DFT results

* B_Si–H complex near the SiO2/Si(001) interface (model 2), 0.6 Å into the amorphous SiO2 from interface 1: r2SCAN (remark: one site in one model; this method missed its lab check) Si–H interatomic distance, q = 0 1.473 angstrom, harmonic Si-H bond-stretching frequency, q = 0 2296 cm-1, anharmonically corrected Si-H stretching frequency, q = 0 2240 cm-1, harmonic Si–D stretching frequency, charge state 0 1652 cm-1, anharmonic fundamental Si–²H stretch wavenumber, charge state 0 1623 cm-1